Calculated properties

Task: estimate the LDA result for trigonal Tl$_{6}$AsPO$_{8}$ [P3, #143] (remark: doubtful: it includes the strain energy of another functional's geometry).
Answer: ΔE$_{mix}$ vs. P63 Tl$_{3}$PO$_{4}$ and P63 Tl$_{3}$AsO$_{4}$ -0.489 meV atom⁻¹